Calculated properties

transition-state theory on ωB97M-V//r2SCAN+rVV10 predicts that MoO2Cl2 adsorbed on a full inhibitor layer of acetic acid (bound by AcOH + OH* → C2H3O2* + H2O; 4.1 per nm²) on amorphous MoO3 with 4.1 OH per nm² (a model of molybdenum's native oxide) (1.46 nm² cell) (remark: not checked against measurements; a structure isn't fully relaxed; one patch of a glass that a learned potential made; the reference layer relaxed to a lower form; with estimated vibrations) has an Arrhenius parameter Ea of molecular desorption at 400 °C of 0.72 eV, a log10(k_des/s⁻¹) for molecular desorption at 250 °C of 11.1 and a log10(k_des/s⁻¹) for molecular desorption at 400 °C of 12.7. transition-state theory on HSE06-D3(BJ)//r2SCAN+rVV10 predicts that (tert-butyl)phosphine adsorbed on Ge(100)-p(2×2) (bare surface, buckled dimers) (1.28 nm² cell) (remark: not checked against measurements) has an Arrhenius parameter Ea of molecular desorption at 250 °C of 1.58 eV, a log10(k_des/s⁻¹) for molecular desorption at 150 °C of -1.7, a log10(k_des/s⁻¹) for molecular desorption at 250 °C of 1.9, a log10(k_des/s⁻¹) for molecular desorption at 350 °C of 4.3 and a log10(k_des/s⁻¹) for molecular desorption at 450 °C of 6.1. transition-state theory on optB88-vdW//r2SCAN+rVV10 predicts that H2 adsorbed on O-Ru(EtCp)*-modified a-SiO₂ (4.1 OH per square nanometre), the chemisorbed product of O-H* + Ru(EtCp)(NC4H4) → O-Ru(EtCp)* + pyrrole (1.45 nm² cell) (remark: not checked against measurements; one patch of a glass that a learned potential made; the precursor's own reaction is doubtful; the slab has a lower form) has an Arrhenius parameter Ea of molecular desorption at 250 °C of 0.25 eV, a log10(k_des/s⁻¹) for molecular desorption at 150 °C of 12.2 and a log10(k_des/s⁻¹) for molecular desorption at 250 °C of 12.8. transition-state theory on optB88-vdW//r2SCAN+rVV10 predicts that MoF6 adsorbed on a full inhibitor layer of butanal (bound by butanal → C4H7O* + ½ H2; 4.0 per nm²) on bare W(110) (1.48 nm² cell) (remark: not checked against measurements; the adsorbed precursor is ionized, so this holds only at about one per cell; with estimated vibrations) has an Arrhenius parameter Ea of molecular desorption at 400 °C of 1.00 eV, a log10(k_des/s⁻¹) for molecular desorption at 250 °C of 5.6, a log10(k_des/s⁻¹) for molecular desorption at 400 °C of 7.8 and a log10(k_des/s⁻¹) for molecular desorption at 550 °C of 9.2. transition-state theory on ωB97M-V//r2SCAN+rVV10 gives tricarbonyl(2,3-dimethylbutadiene)ruthenium adsorbed on clean, unfunctionalized surface of amorphous HfO₂ (1.19 nm² cell) (remark: not checked against measurements; one patch of a glass that a learned potential made) an Arrhenius parameter Ea of molecular desorption at 250 °C of 1.25 eV, a log10(k_des/s⁻¹) for molecular desorption at 150 °C of 3.8, a log10(k_des/s⁻¹) for molecular desorption at 250 °C of 6.7, a log10(k_des/s⁻¹) for molecular desorption at 350 °C of 8.6 and a log10(k_des/s⁻¹) for molecular desorption at 450 °C of 10.0. transition-state theory on optB88-vdW//r2SCAN+rVV10 predicts that bis(ethylcyclopentadienyl)ruthenium adsorbed on a full inhibitor layer of acetone (bound by acetone → C3H5O* + ½ H2; 4.4 per nm²), less one molecule per cell, on bare Ru(0001) (1.57 nm² cell) (remark: not checked against measurements; with estimated vibrations) has an Arrhenius parameter Ea of molecular desorption at 250 °C of 1.26 eV, a log10(k_des/s⁻¹) for molecular desorption at 150 °C of 3.2, a log10(k_des/s⁻¹) for molecular desorption at 250 °C of 6.1 and a log10(k_des/s⁻¹) for molecular desorption at 350 °C of 8.0. transition-state theory on rev-vdW-DF2//r2SCAN+rVV10 predicts that triisobutylaluminium adsorbed on a full inhibitor layer of (dimethylamino)trimethylsilane (bound by SiMe3(NMe2) → SiC5H14N* + ½ H2; 2.0 per nm²), less one molecule per cell, on Mo (110), bare (1.54 nm² cell) (remark: not checked against measurements; with estimated vibrations) has an Arrhenius parameter Ea of molecular desorption at 250 °C of 1.99 eV, a log10(k_des/s⁻¹) for molecular desorption at 150 °C of -3.1, a log10(k_des/s⁻¹) for molecular desorption at 250 °C of 1.4 and a log10(k_des/s⁻¹) for molecular desorption at 350 °C of 4.5. transition-state theory on ωB97M-V//r2SCAN+rVV10 predicts that MoO2Cl2 adsorbed on a full inhibitor layer of trimethoxy(phenyl)silane (bound by SiPh(OMe)3 + H* → SiC8H11O2* + CH4O; 1.8 per nm²), less one molecule per cell, on amorphous Al2O3 with 7.2 OH per nm² (1.11 nm² cell) (remark: not checked against measurements; one patch of a glass that a learned potential made; the slab has a lower form; with estimated vibrations) has an Arrhenius parameter Ea of molecular desorption at 400 °C of 1.47 eV, a log10(k_des/s⁻¹) for molecular desorption at 250 °C of 3.6, a log10(k_des/s⁻¹) for molecular desorption at 400 °C of 6.8 and a log10(k_des/s⁻¹) for molecular desorption at 550 °C of 8.8. transition-state theory on optB88-vdW//r2SCAN+rVV10 predicts that MoCl5 adsorbed on a full inhibitor layer of butylphosphonic acid (bound by BuPO3H2 → PC4H10O3* + ½ H2; 5.4 per nm²), less one molecule per cell, on Co (0001), bare (1.47 nm² cell) (remark: not checked against measurements; each molecule is taken to wait as the bound ion; it binds more strongly between the inhibitors; the adsorbed precursor is ionized, so this holds only at about one per cell; with estimated vibrations) has an Arrhenius parameter Ea of molecular desorption at 400 °C of 1.31 eV, a log10(k_des/s⁻¹) for molecular desorption at 250 °C of 4.2, a log10(k_des/s⁻¹) for molecular desorption at 400 °C of 7.0 and a log10(k_des/s⁻¹) for molecular desorption at 550 °C of 8.8. transition-state theory on HSE06-D3(BJ)//r2SCAN+rVV10 predicts that tetrakis(dimethylamido)hafnium adsorbed on a full inhibitor layer of 1,2-ethanedithiol (bound by ethanedithiol + NH2* → C2H5S2* + NH3; 3.4 per nm²) on a-Si₃N₄ surface bearing 4.3 NH₂ groups and 4.3 NH groups per nm² (1.16 nm² cell) (remark: not checked against measurements; one patch of a glass that a learned potential made; the reference layer relaxed to a lower form; the slab has a lower form; with estimated vibrations) has an Arrhenius parameter Ea of molecular desorption at 250 °C of 0.82 eV, a log10(k_des/s⁻¹) for molecular desorption at 150 °C of 10.2 and a log10(k_des/s⁻¹) for molecular desorption at 250 °C of 12.1. transition-state theory on r2SCAN+rVV10 predicts that H2 adsorbed on amorphous WO3 with 4.1 OH per nm² (a model of tungsten's native oxide), carrying the product of O-H* + MoOCl4 → O-MoOCl3* + HCl (1.46 nm² cell) (remark: not checked against measurements; one patch of a glass that a learned potential made; the precursor's own reaction is doubtful; the reference surface relaxed to a lower form) has an Arrhenius parameter Ea of molecular desorption at 250 °C of 0.02 eV, a lg(A/s⁻¹) for desorption of the undissociated molecule, T = 250 °C of 12.9, a log10(k_des/s⁻¹) for molecular desorption at 150 °C of 12.7, a log10(k_des/s⁻¹) for molecular desorption at 250 °C of 12.8, a log10(k_des/s⁻¹) for molecular desorption at 350 °C of 12.8 and a log10(k_des/s⁻¹) for molecular desorption at 450 °C of 12.8. transition-state theory on r2SCAN+rVV10 gives tricarbonyl(1,3-cyclohexadiene)ruthenium adsorbed on a full inhibitor layer of 3-hexyne (bound by hexyne → C6H9* + ½ H2; 2.8 per nm²), less one molecule per cell, on clean TiN(100) surface (1.78 nm² cell) (remark: not checked against measurements; with estimated vibrations) an Arrhenius parameter Ea of molecular desorption at 250 °C of 0.95 eV, a lg(A/s⁻¹) for desorption of the undissociated molecule, T = 250 °C of 19.8, a log10(k_des/s⁻¹) for molecular desorption at 150 °C of 8.5, a log10(k_des/s⁻¹) for molecular desorption at 250 °C of 10.7 and a log10(k_des/s⁻¹) for molecular desorption at 350 °C of 12.1.